Computed values

At the r2SCAN+rVV10 on rev-vdW-DF2 geometries level, an ordered monolayer of the carboxylic acid C7H6O2 (R-COOH → RCOO* + ½ H2, R = phenyl) on bare Ag(111) (4.63 molecules per nm², 2 per cell) (remark: this kind of calculation missed its lab check; such changes were mostly too negative) shows a change in work function on coating of -0.72 eV.
At the BEEF-vdW on rev-vdW-DF2 geometries level, an ordered monolayer of the carboxylic acid C8H8O2 (R-COOH → RCOO* + ½ H2, R = benzyl) on adsorbate-free Pt(111) surface (molecular coverage 3.75 nm⁻², 1 per periodic cell) (remark: this kind of calculation missed its lab check; such changes were mostly too negative) shows a change in work function on coating of -1.51 eV.
At the BEEF-vdW on rev-vdW-DF2 geometries level, an ordered monolayer of the carboxylic acid C12H22O2 (R-COOH → RCOO* + H*, R = undec-10-enyl, H* on a surface anion) on clean (10-10) facet of AlN (molecular coverage 4.32 nm⁻², 2 per periodic cell) (remark: this kind of calculation missed its lab check; such changes were mostly too negative) shows a change in work function on coating (the step in the vacuum level, with no band bending) of -0.59 eV.
According to optB88-vdW on rev-vdW-DF2 geometries, an ordered monolayer of the thiol C7H8S (R-SH → RS* + H*, R = benzyl, H* on a surface anion) on clean (10-10) facet of GaN (molecular coverage 2.43 nm⁻², 2 per periodic cell) (remark: this kind of calculation missed its lab check; such changes were mostly too negative) has a change in work function on coating (the step in the vacuum level, with no band bending) of -0.35 eV.
At the r2SCAN+rVV10 on rev-vdW-DF2 geometries level, an ordered monolayer of the sulfonic acid C4H10O3S (R-SO3H → RSO3* + H*, R = butyl, H* on a surface anion) on bare (001) surface of the monoclinic polymorph of ZrO2 (molecular coverage 3.73 nm⁻², 1 per periodic cell) (remark: this kind of calculation missed its lab check; such changes were mostly too negative; the surface may rebuild to a lower form) shows a change in work function on coating (the step in the vacuum level, with no band bending) of -0.86 eV.
According to r2SCAN+rVV10 on rev-vdW-DF2 geometries, an ordered monolayer of the carboxylic acid C8H8O2 (R-COOH → RCOO* + ½ H2, R = benzyl) on adsorbate-free W(110) surface (molecular coverage 4.04 nm⁻², 2 per periodic cell) (remark: this kind of calculation missed its lab check; such changes were mostly too negative) has a change in work function on coating of -1.99 eV.
At the rev-vdW-DF2 level, an ordered monolayer of the thiol C12H23F3S (R-SH → RS* + H*, R = 12,12,12-trifluorododecyl, H* on a surface anion) on bare SnO2(110) in the rutile structure (molecular coverage 3.11 nm⁻², 2 per periodic cell) (remark: this kind of calculation missed its lab check; sensitive to the slab's thickness; such changes were mostly too negative) shows a change in work function on coating (the step in the vacuum level, with no band bending) of -0.33 eV.
At the rev-vdW-DF2 level, an ordered monolayer of the thiol C12H23F3S (R-SH → RS* + ½ H2, R = 12,12,12-trifluorododecyl) on adsorbate-free Al(111) surface (molecular coverage 3.63 nm⁻², 1 per periodic cell) (remark: this kind of calculation missed its lab check; such changes were mostly too negative; a thicker slab binds a little more weakly) shows a change in work function on coating of 0.21 eV.
According to BEEF-vdW on rev-vdW-DF2 geometries, an ordered monolayer of the sulfonic acid C8H18O3S (R-SO3H → RSO3* + H*, R = octyl, H* on a surface anion) on bare GeO2(110) in the rutile structure (molecular coverage 3.74 nm⁻², 2 per periodic cell) (remark: this kind of calculation missed its lab check; sensitive to the slab's thickness; such changes were mostly too negative) has a change in work function on coating (the step in the vacuum level, with no band bending) of -1.50 eV.
At the optB88-vdW on rev-vdW-DF2 geometries level, an ordered monolayer of the amine C12H27N (R-NH2 → RNH2*, R = dodecyl) on bare tetragonal SrTiO3(001), SrO-ended (molecular coverage 3.3 nm⁻², 1 per periodic cell) (remark: this kind of calculation missed its lab check; such changes were mostly too negative) shows a change in work function on coating (the step in the vacuum level, with no band bending) of 0.19 eV.
According to optB88-vdW on rev-vdW-DF2 geometries, an ordered monolayer of the thiol C10H5F17S (R-SH → RS* + ½ H2, R = 1H,1H,2H,2H-perfluorodecyl) on clean (110) facet of NiAl (molecular coverage 2.47 nm⁻², 2 per periodic cell) (remark: this kind of calculation missed its lab check; such changes were mostly too negative; noisy by about 0.05 eV) has a change in work function on coating of 0.10 eV.
At the optB88-vdW on rev-vdW-DF2 geometries level, an ordered monolayer of the silanetriol C12H28O3Si (O-H* + R-Si(OH)3 → O-Si(OH)2R* + H2O, R = dodecyl) on Si(111), with one OH on each top Si atom (3.91 molecules per nm², 2 per cell) (remark: this kind of calculation missed its lab check; such changes were mostly too negative; the silanes aren't cross-linked) shows a change in work function on coating (the step in the vacuum level, with no band bending) of 0.62 eV.